Simulation summary

luzonite Ga0.75Al0.25As, Si at an interstitial site, ordered alloy by hybrid DFT (HSE06) (remark: the guest may have taken a host atom's site) -> nearest-neighbour Si–As distance, charge state +4 2.36 Å